Relaxed structures from a DFT study of Al(C2H5)3 adsorbed on Al/Sc-terminated Al3Sc(111) precovered with 3.4 N(CH3)2 per nm²

They can include metastable forms and reference structures, such as a clean host or a free molecule. Learned potentials proposed many of the starting structures, and made any amorphous part.

A slab (Al49C14H39N4Sc16), relaxed in rev-vdW-DF2 with the first 32 atoms held:
122
Lattice="11.5808 0 0 -5.7904 10.0292 0 0 0 27.5" pbc="T T F"
Sc 0 0 6
Al 2.895 0 6
Sc 5.79 0 6
Al 8.686 0 6
Al -1.448 2.507 6
Al 1.448 2.507 6
Al 4.343 2.507 6
Al 7.238 2.507 6
Sc -2.895 5.015 6
Al 0 5.015 6
Sc 2.895 5.015 6
Al 5.79 5.015 6
Al -4.343 7.522 6
Al -1.448 7.522 6
Al 1.448 7.522 6
Al 4.343 7.522 6
Al 1.448 0.836 8.364
Al 4.343 0.836 8.364
Al 7.238 0.836 8.364
Al 10.133 0.836 8.364
Sc 0 3.343 8.364
Al 2.895 3.343 8.364
Sc 5.79 3.343 8.364
Al 8.686 3.343 8.364
Al -1.448 5.85 8.364
Al 1.448 5.85 8.364
Al 4.343 5.85 8.364
Al 7.238 5.85 8.364
Sc -2.895 8.358 8.364
Al 0 8.358 8.364
Sc 2.895 8.358 8.364
Al 5.79 8.358 8.364
Al 0.016 1.639 10.702
Al 5.807 1.639 10.706
Al 1.462 4.217 10.729
Al 7.252 4.216 10.735
Al -2.878 6.653 10.708
Al 2.912 6.655 10.708
Al -1.433 9.228 10.732
Al 4.357 9.229 10.73
Sc 2.911 1.717 10.756
Sc 8.701 1.718 10.76
Al -1.378 4.151 10.812
Al 4.414 4.151 10.807
Sc 0.016 6.734 10.762
Sc 5.807 6.734 10.76
Al -4.274 9.166 10.804
Al 1.516 9.166 10.807
Al 1.242 2.463 12.974
Al 7.027 2.462 12.988
Al -1.665 7.474 12.991
Al 4.133 7.473 12.991
Al -2.783 10.017 13.047
Al 3.012 10.02 13.046
Al 0.12 5.008 13.05
Al 5.904 5.014 13.053
Sc 2.95 4.862 13.205
Sc 8.736 4.857 13.221
Sc 0.05 9.873 13.212
Sc 5.844 9.877 13.206
Al 4.383 2.363 13.448
Al 10.19 2.371 13.469
Al 1.492 7.382 13.5
Al 7.275 7.381 13.509
N 3.658 3.473 14.955
N 9.453 3.472 14.964
N 0.745 8.511 14.976
N 6.538 8.525 14.979
H 7.754 2.182 15.231
H 1.876 2.296 15.209
H -1.007 7.293 15.257
H 4.764 7.337 15.261
H 5.514 4.467 15.39
H -0.343 4.587 15.396
H -3.207 9.552 15.409
H 2.555 9.586 15.402
C 2.656 2.797 15.806
C 8.476 2.771 15.822
C -0.26 7.857 15.841
C 5.508 7.91 15.842
C 4.658 3.997 15.901
C -1.163 4.065 15.915
C -4.066 9.099 15.929
C 1.716 9.099 15.924
H 3.127 2.021 16.439
H 7.903 3.491 16.431
H -0.806 8.608 16.443
H 4.959 8.684 16.411
H 8.986 2.067 16.512
H 5.075 3.18 16.534
H 2.147 3.522 16.467
H 4.204 4.777 16.549
H 0.22 7.143 16.539
H -4.542 9.885 16.546
H -0.707 3.286 16.56
H -1.667 4.796 16.574
H 5.964 7.212 16.57
H -3.671 8.323 16.616
H 2.142 8.325 16.594
H 1.224 9.86 16.559
H 7.177 5.49 17.4
H 2.127 5.61 17.441
H 4.764 1.078 17.754
C 7.326 5.398 18.489
C 2.167 5.751 18.534
H 4.184 6.574 18.546
H 7.049 3.236 18.587
H 8.416 5.392 18.661
C 4.562 1.082 18.839
H 2.767 2.325 18.807
H 1.632 6.691 18.751
H 6.933 6.322 18.941
Al 4.653 4.079 18.972
H 1.58 4.933 18.983
C 3.617 5.768 19.047
H 4.03 0.143 19.067
C 6.63 4.148 19.051
H 5.542 1.031 19.34
C 3.77 2.33 19.269
H 6.883 4.043 20.126
H 3.618 6.058 20.117
H 3.571 2.273 20.358

A slab (Al49C14H39N4Sc16), relaxed in rev-vdW-DF2 with the first 32 atoms held:
122
Lattice="11.5808 0 0 -5.7904 10.0292 0 0 0 27.5" pbc="T T F"
Sc 0 0 6
Al 2.895 0 6
Sc 5.79 0 6
Al 8.686 0 6
Al -1.448 2.507 6
Al 1.448 2.507 6
Al 4.343 2.507 6
Al 7.238 2.507 6
Sc -2.895 5.015 6
Al 0 5.015 6
Sc 2.895 5.015 6
Al 5.79 5.015 6
Al -4.343 7.522 6
Al -1.448 7.522 6
Al 1.448 7.522 6
Al 4.343 7.522 6
Al 1.448 0.836 8.364
Al 4.343 0.836 8.364
Al 7.238 0.836 8.364
Al 10.133 0.836 8.364
Sc 0 3.343 8.364
Al 2.895 3.343 8.364
Sc 5.79 3.343 8.364
Al 8.686 3.343 8.364
Al -1.448 5.85 8.364
Al 1.448 5.85 8.364
Al 4.343 5.85 8.364
Al 7.238 5.85 8.364
Sc -2.895 8.358 8.364
Al 0 8.358 8.364
Sc 2.895 8.358 8.364
Al 5.79 8.358 8.364
Al 0.017 1.64 10.703
Al 5.808 1.64 10.706
Al 1.463 4.217 10.729
Al 7.253 4.216 10.735
Al -2.877 6.653 10.708
Al 2.913 6.656 10.708
Al -1.432 9.228 10.732
Al 4.358 9.229 10.73
Sc 2.912 1.717 10.756
Sc 8.702 1.718 10.76
Al -1.377 4.152 10.812
Al 4.415 4.152 10.807
Sc 0.016 6.734 10.762
Sc 5.808 6.735 10.759
Al -4.273 9.166 10.804
Al 1.516 9.167 10.807
Al 1.245 2.463 12.976
Al 7.028 2.463 12.987
Al -1.663 7.475 12.992
Al 4.135 7.474 12.991
Al -2.781 10.018 13.047
Al 3.013 10.021 13.046
Al 0.122 5.008 13.05
Al 5.906 5.015 13.052
Sc 2.952 4.864 13.206
Sc 8.738 4.858 13.221
Sc 0.052 9.874 13.213
Sc 5.846 9.878 13.205
Al 4.385 2.364 13.449
Al 10.192 2.371 13.467
Al 1.494 7.383 13.501
Al 7.277 7.382 13.509
N 3.664 3.476 14.957
N 9.457 3.473 14.963
N 0.748 8.513 14.976
N 6.541 8.527 14.979
H 7.757 2.183 15.23
H 1.881 2.303 15.215
H -1.003 7.294 15.26
H 4.765 7.342 15.261
H 5.521 4.471 15.385
H -0.336 4.584 15.395
H -3.204 9.555 15.408
H 2.558 9.588 15.4
C 2.663 2.803 15.81
C 8.48 2.772 15.82
C -0.256 7.858 15.843
C 5.509 7.914 15.841
C 4.666 4.003 15.899
C -1.157 4.063 15.913
C -4.063 9.102 15.928
C 1.72 9.101 15.924
H 3.134 2.027 16.443
H 7.907 3.492 16.43
H -0.801 8.609 16.445
H 4.961 8.69 16.41
H 8.989 2.068 16.511
H 5.084 3.187 16.533
H 2.156 3.53 16.471
H 4.213 4.784 16.546
H 0.224 7.144 16.54
H -4.539 9.889 16.544
H -0.702 3.282 16.557
H -1.659 4.794 16.573
H 5.964 7.216 16.57
H -3.669 8.327 16.616
H 2.147 8.327 16.593
H 1.228 9.862 16.559
H 7.221 5.513 17.377
H 2.158 5.625 17.441
H 4.811 1.103 17.731
C 7.365 5.433 18.468
C 2.201 5.763 18.535
H 4.214 6.595 18.544
H 7.101 3.271 18.589
H -3.126 5.436 18.645
C 4.627 1.105 18.82
H 2.822 2.334 18.815
H 1.662 6.699 18.756
H 6.964 6.36 18.908
Al 4.698 4.102 18.963
C 6.675 4.186 19.041
H 1.618 4.941 18.982
C 3.652 5.784 19.043
H 4.107 0.161 19.055
H 5.615 1.061 19.305
C 3.831 2.345 19.264
H 6.924 4.094 20.118
H 3.655 6.07 20.115
H 3.647 2.283 20.355

A slab (Al49C14H39N4Sc16), relaxed in rev-vdW-DF2 with the first 32 atoms held:
122
Lattice="11.5808 0 0 -5.7904 10.0292 0 0 0 27.5" pbc="T T F"
Sc 0 0 6
Al 2.895 0 6
Sc 5.79 0 6
Al 8.686 0 6
Al -1.448 2.507 6
Al 1.448 2.507 6
Al 4.343 2.507 6
Al 7.238 2.507 6
Sc -2.895 5.015 6
Al 0 5.015 6
Sc 2.895 5.015 6
Al 5.79 5.015 6
Al -4.343 7.522 6
Al -1.448 7.522 6
Al 1.448 7.522 6
Al 4.343 7.522 6
Al 1.448 0.836 8.364
Al 4.343 0.836 8.364
Al 7.238 0.836 8.364
Al 10.133 0.836 8.364
Sc 0 3.343 8.364
Al 2.895 3.343 8.364
Sc 5.79 3.343 8.364
Al 8.686 3.343 8.364
Al -1.448 5.85 8.364
Al 1.448 5.85 8.364
Al 4.343 5.85 8.364
Al 7.238 5.85 8.364
Sc -2.895 8.358 8.364
Al 0 8.358 8.364
Sc 2.895 8.358 8.364
Al 5.79 8.358 8.364
Sc 2.948 1.692 10.654
Al -1.44 4.164 10.722
Al 1.473 4.165 10.706
Al 7.271 4.202 10.75
Al 2.875 6.654 10.695
Al -1.449 9.219 10.72
Al 4.363 9.22 10.724
Al 5.834 1.706 10.751
Sc 8.71 1.652 10.83
Al 4.417 4.169 10.786
Al -2.916 6.739 10.787
Sc -0.07 6.676 10.752
Sc 5.783 6.726 10.754
Al -4.346 9.22 10.838
Al 1.48 9.168 10.793
Al 0.006 1.681 10.865
Al 2.945 0.024 13.03
Al 1.548 2.495 13.001
Al 0.062 4.818 13.022
Al 1.417 7.401 12.958
Al 4.148 7.567 12.957
Al 7.248 2.647 13.101
Sc -2.825 5.091 13.135
Al 4.375 2.524 13.166
Sc 2.934 4.973 13.177
Al 5.816 5.024 13.153
Al 2.799 9.94 13.248
Sc 0.04 9.996 13.159
Al -1.619 7.62 13.327
Al 7.174 7.608 13.287
Al -1.417 2.587 13.418
Sc 11.516 0.039 13.472
N -1.665 6.299 14.827
N 1.445 9.567 14.858
H 5.653 1.035 15.018
H 7.85 5.693 15.028
N 6.548 8.493 14.974
N -0.826 1.623 15.062
H 2.633 5.864 15.202
H 0.403 6.592 15.209
H 4.847 7.218 15.241
H 2.678 7.905 15.342
H 8.754 1.037 15.445
H 1.153 2.396 15.37
H -3.203 9.521 15.396
C 6.36 0.417 15.636
C -2.782 5.793 15.616
C -0.52 6.321 15.738
Al 4.203 3.592 15.786
C 5.541 7.846 15.826
C 2.041 8.648 15.835
C 0.198 2.263 15.898
H 6.788 3.553 15.905
C 2.782 5.042 15.946
C -4.056 9.064 15.916
C 9.62 1.439 15.978
H 1.809 4.526 15.993
H -2.541 4.807 16.059
H 6.903 1.177 16.23
H 2.87 1.387 16.162
H -0.359 5.333 16.209
H -0.134 3.26 16.253
H 6.217 5.152 16.326
H -0.052 9.848 16.326
H 9.317 2.401 16.444
H -3.066 6.466 16.446
H 1.255 8.123 16.401
H 4.948 8.593 16.387
C 6.02 4.081 16.503
H -4.527 9.836 16.549
H -0.689 7.057 16.55
H 6.022 7.183 16.572
H -3.654 8.294 16.603
H 2.655 9.193 16.574
H 9.886 0.75 16.802
H 0.395 1.649 16.794
C 3.525 1.987 16.808
H 4.387 1.335 17.029
C 3.036 5.744 17.298
H 3.959 6.34 17.288
H 2.209 6.418 17.587
H 1.956 2.978 18.004
C 6.234 3.766 17.993
C 2.806 2.291 18.134
H 3.142 5.012 18.112
H 6.043 2.704 18.218
H 7.264 3.986 18.33
H 2.408 1.377 18.614
H 5.558 4.351 18.637
H 3.485 2.759 18.864

A slab (Al49C14H39N4Sc16), relaxed in rev-vdW-DF2 with the first 32 atoms held:
122
Lattice="11.5808 0 0 -5.7904 10.0292 0 0 0 27.5" pbc="T T F"
Sc 0 0 6
Al 2.895 0 6
Sc 5.79 0 6
Al 8.686 0 6
Al -1.448 2.507 6
Al 1.448 2.507 6
Al 4.343 2.507 6
Al 7.238 2.507 6
Sc -2.895 5.015 6
Al 0 5.015 6
Sc 2.895 5.015 6
Al 5.79 5.015 6
Al -4.343 7.522 6
Al -1.448 7.522 6
Al 1.448 7.522 6
Al 4.343 7.522 6
Al 1.448 0.836 8.364
Al 4.343 0.836 8.364
Al 7.238 0.836 8.364
Al 10.133 0.836 8.364
Sc 0 3.343 8.364
Al 2.895 3.343 8.364
Sc 5.79 3.343 8.364
Al 8.686 3.343 8.364
Al -1.448 5.85 8.364
Al 1.448 5.85 8.364
Al 4.343 5.85 8.364
Al 7.238 5.85 8.364
Sc -2.895 8.358 8.364
Al 0 8.358 8.364
Sc 2.895 8.358 8.364
Al 5.79 8.358 8.364
Al 0.017 1.64 10.705
Al 5.808 1.643 10.706
Al 1.464 4.215 10.736
Al 7.256 4.216 10.736
Al -2.877 6.653 10.712
Al 2.912 6.65 10.708
Al -1.434 9.227 10.727
Al 4.357 9.226 10.726
Sc 2.912 1.716 10.76
Sc 8.701 1.716 10.756
Al -1.377 4.151 10.813
Al 4.414 4.151 10.812
Sc 0.017 6.733 10.757
Sc 5.806 6.733 10.761
Al -4.274 9.165 10.803
Al 1.515 9.166 10.797
Al 1.238 2.459 12.987
Al 7.033 2.459 12.989
Al -1.651 7.471 12.99
Al 4.128 7.473 12.99
Al -2.776 10.014 13.043
Al 3.006 10.014 13.037
Al 0.119 5.01 13.055
Al 5.915 5.011 13.051
Sc 2.953 4.855 13.225
Sc 8.749 4.857 13.231
Sc 0.052 9.876 13.19
Sc 5.835 9.871 13.198
Al 4.391 2.36 13.482
Al 10.171 2.353 13.466
Al 1.487 7.378 13.49
Al 7.292 7.39 13.496
N 3.676 3.481 14.976
N 9.479 3.469 14.975
N 0.757 8.521 14.968
N 6.518 8.515 14.961
H 1.909 2.288 15.261
H 7.671 2.339 15.268
H 4.828 7.217 15.254
H -1.009 7.325 15.273
H -0.219 4.421 15.387
H 5.523 4.497 15.393
H 2.6 9.544 15.356
H -3.312 9.69 15.375
C 2.679 2.821 15.845
C 8.471 2.832 15.847
C 5.541 7.829 15.833
C -0.265 7.913 15.837
C -1.069 3.96 15.913
C 4.678 4.027 15.919
C 1.736 9.125 15.895
C -4.126 9.166 15.901
H 4.953 8.562 16.416
H -0.824 8.69 16.396
H 3.162 2.077 16.511
H 8.934 2.058 16.493
H -0.668 3.131 16.534
H 2.161 3.562 16.481
H 7.992 3.581 16.505
H 6.051 7.152 16.547
H -4.659 9.91 16.525
H 1.273 9.942 16.476
H 5.09 3.227 16.568
H -1.496 4.714 16.596
H 4.219 4.789 16.574
H 0.206 7.2 16.557
H -3.664 8.425 16.58
H 2.127 8.373 16.61
H -2.898 6.303 17.304
H 2.208 6.143 17.383
H 5.306 0.62 17.819
C -3.017 6.323 18.401
H 0.175 5.132 18.495
C 2.178 5.987 18.475
H 7.478 6.319 18.601
H -2.725 8.473 18.623
H 2.728 5.053 18.678
H -2.616 5.37 18.782
C 5.496 0.587 18.906
H 2.756 6.808 18.93
H 1.528 9.413 18.866
C 0.733 5.943 18.997
C -2.305 7.532 19.024
Al -0.328 7.617 18.95
H 6.006 1.529 19.167
C 0.518 9.373 19.31
H 4.51 0.605 19.396
H 0.744 5.647 20.067
H -2.542 7.574 20.108
H 0.697 9.4 20.404

A slab (Al49C14H39N4Sc16), relaxed in rev-vdW-DF2 with the first 32 atoms held:
122
Lattice="11.5808 0 0 -5.7904 10.0292 0 0 0 27.5" pbc="T T F"
Sc 0 0 6
Al 2.895 0 6
Sc 5.79 0 6
Al 8.686 0 6
Al -1.448 2.507 6
Al 1.448 2.507 6
Al 4.343 2.507 6
Al 7.238 2.507 6
Sc -2.895 5.015 6
Al 0 5.015 6
Sc 2.895 5.015 6
Al 5.79 5.015 6
Al -4.343 7.522 6
Al -1.448 7.522 6
Al 1.448 7.522 6
Al 4.343 7.522 6
Al 1.448 0.836 8.364
Al 4.343 0.836 8.364
Al 7.238 0.836 8.364
Al 10.133 0.836 8.364
Sc 0 3.343 8.364
Al 2.895 3.343 8.364
Sc 5.79 3.343 8.364
Al 8.686 3.343 8.364
Al -1.448 5.85 8.364
Al 1.448 5.85 8.364
Al 4.343 5.85 8.364
Al 7.238 5.85 8.364
Sc -2.895 8.358 8.364
Al 0 8.358 8.364
Sc 2.895 8.358 8.364
Al 5.79 8.358 8.364
Sc 2.951 1.7 10.65
Sc 8.717 1.703 10.745
Al -1.446 4.194 10.71
Al 1.491 4.192 10.726
Al 2.874 6.669 10.721
Al -1.432 9.232 10.709
Al 4.366 9.232 10.712
Al 0.012 1.718 10.849
Al 5.838 1.722 10.785
Al 4.396 4.175 10.808
Al 7.253 4.206 10.76
Al -2.908 6.729 10.779
Sc -0.042 6.709 10.842
Sc 5.779 6.72 10.753
Al -4.353 9.222 10.817
Al 1.464 9.174 10.769
Al 2.914 9.974 12.909
Al 2.953 0.006 12.961
Al 1.537 2.476 12.993
Al 0.031 4.795 12.996
Al 4.124 7.542 12.968
Sc -2.881 5.046 13.142
Al 5.796 4.987 13.135
Al 4.391 2.478 13.247
Al 7.243 2.557 13.191
Al 7.166 7.617 13.244
Sc 0.076 9.994 13.198
Sc 2.902 4.969 13.295
Al -1.674 7.54 13.276
Al 1.373 7.525 13.263
Sc 11.531 0.035 13.426
Al -1.46 2.573 13.421
N -1.744 6.299 14.842
N 6.505 8.494 14.935
N 0.969 8.8 14.904
N -0.883 1.53 15.009
H 7.74 5.878 15.026
H -1.012 9.717 15.008
H 1.813 4.698 15.248
H 2.138 0.022 15.315
H 8.743 0.728 15.274
H 0.342 6.398 15.263
H 4.993 7.018 15.253
H 0.94 2.573 15.413
H 2.969 8.35 15.45
H 3.092 5.929 15.484
C -2.893 5.846 15.617
C -0.209 9.258 15.647
C -0.591 6.031 15.704
C 2.732 4.936 15.84
C 5.643 7.701 15.825
C -4.116 9.184 15.814
C 9.603 1.066 15.87
C 0.045 2.198 15.931
Al 4.146 3.446 15.851
H -0.472 4.949 15.896
C 1.99 8.514 15.919
H 7.334 2.782 15.976
H -2.741 4.809 15.976
H 6.228 4.999 16.204
H -3.29 8.527 16.151
H -0.746 8.459 16.189
H 5.88 0.003 16.375
H -0.443 3.049 16.447
H 5.003 8.352 16.449
H 9.937 0.234 16.516
H 9.248 1.875 16.535
H -3.094 6.47 16.51
H 6.239 7.077 16.517
H 1.728 7.617 16.506
H 3.911 0.948 16.586
H 2.071 9.35 16.635
H 0.374 1.498 16.719
C 5.809 4.131 16.731
H -0.722 6.519 16.691
H -4.629 9.563 16.715
H 2.398 1.781 16.806
C 6.902 3.085 16.946
C 3.48 1.89 16.956
C 2.282 5.082 17.303
H 6.517 2.164 17.416
H 1.524 5.871 17.454
H 7.737 3.44 17.58
H 1.844 4.144 17.675
H 5.462 4.52 17.711
H 3.132 5.327 17.959
C 3.759 1.999 18.468
H 4.835 2.063 18.691
H 3.295 2.892 18.913
H 3.369 1.128 19.024

A slab (Al49C14H39N4Sc16), relaxed in rev-vdW-DF2 with the first 32 atoms held:
122
Lattice="11.5808 0 0 -5.7904 10.0292 0 0 0 30" pbc="T T F"
Sc 0 0 6
Al 2.895 0 6
Sc 5.79 0 6
Al 8.686 0 6
Al -1.448 2.507 6
Al 1.448 2.507 6
Al 4.343 2.507 6
Al 7.238 2.507 6
Sc -2.895 5.015 6
Al 0 5.015 6
Sc 2.895 5.015 6
Al 5.79 5.015 6
Al -4.343 7.522 6
Al -1.448 7.522 6
Al 1.448 7.522 6
Al 4.343 7.522 6
Al 1.448 0.836 8.364
Al 4.343 0.836 8.364
Al 7.238 0.836 8.364
Al 10.133 0.836 8.364
Sc 0 3.343 8.364
Al 2.895 3.343 8.364
Sc 5.79 3.343 8.364
Al 8.686 3.343 8.364
Al -1.448 5.85 8.364
Al 1.448 5.85 8.364
Al 4.343 5.85 8.364
Al 7.238 5.85 8.364
Sc -2.895 8.358 8.364
Al 0 8.358 8.364
Sc 2.895 8.358 8.364
Al 5.79 8.358 8.364
Sc 2.955 1.691 10.727
Sc 8.761 1.705 10.701
Al -1.385 4.198 10.737
Al 7.242 4.168 10.73
Al -2.92 6.733 10.704
Sc 5.782 6.684 10.729
Al -1.434 9.223 10.748
Al 0.036 1.732 10.818
Al 1.502 4.218 10.772
Al 4.363 4.205 10.777
Sc 0 6.705 10.764
Al 2.905 6.711 10.809
Al -4.352 9.2 10.754
Al 1.414 9.207 10.787
Al 4.349 9.198 10.754
Al 5.821 1.688 10.89
Al 2.805 9.952 12.927
Al 1.533 2.603 12.996
Sc -2.894 5.047 13.004
Al -1.652 7.539 12.971
Al -3.02 9.927 13
Al 7.357 2.561 13.054
Al 5.861 4.939 13.118
Al 4.302 7.627 13.147
Sc 11.489 0.088 13.237
Al -0.017 4.98 13.162
Al 7.168 7.537 13.304
Al 4.416 2.559 13.391
Al -1.397 2.652 13.412
Sc 2.95 5.069 13.45
Al 1.375 7.506 13.37
Sc -0.055 10 13.499
N 10.692 1.47 14.939
N 4.855 1.485 15.023
N 0.68 8.4 15.024
H 8.652 0.927 15.238
H 2.904 0.639 15.305
H 1.08 2.227 15.322
H -1.386 7.848 15.308
H 6.731 2.455 15.418
H 2.731 8.805 15.448
N 3.144 5.218 15.507
H 5.138 5.928 15.659
C 9.55 1.182 15.82
H 1.17 4.543 15.844
C -0.416 7.828 15.833
C 3.724 1.095 15.885
C 0.179 1.898 15.861
C 5.841 2.079 15.947
C 1.793 8.592 15.976
H -0.218 6.778 16.122
C 4.268 5.694 16.292
H 3.314 1.969 16.425
H 9.303 2.064 16.446
C 2.074 4.82 16.406
H 9.775 0.338 16.497
H 0.468 1.065 16.53
H -0.155 2.742 16.497
H 5.406 2.932 16.501
H 4.046 0.354 16.64
H 1.952 7.679 16.575
H 6.175 1.33 16.689
H 1.581 9.422 16.676
H -0.542 8.416 16.761
H 4.008 6.615 16.858
H 2.367 3.955 17.041
H 4.587 4.943 17.046
H 1.8 5.637 17.108
H 7.26 4.78 17.922
H 8.008 3.183 18.095
C 7.481 3.98 18.647
H 6.511 3.565 18.965
H 5.55 6.696 19.391
H -2.306 4.881 19.495
C 8.294 4.503 19.843
H 8.558 3.667 20.518
C 5.601 6.516 20.482
H 4.914 5.662 20.643
Al 7.432 5.915 20.926
H 4.06 8.016 20.975
H 5.718 8.635 21.048
C 5.093 7.749 21.247
H -1.115 6.437 21.765
H 5.11 7.589 22.336
H -3.202 7.835 22.291
C -3.18 6.739 22.439
C -1.735 6.263 22.657
H -1.689 5.183 22.867
H -3.776 6.585 23.36
H -1.244 6.778 23.499
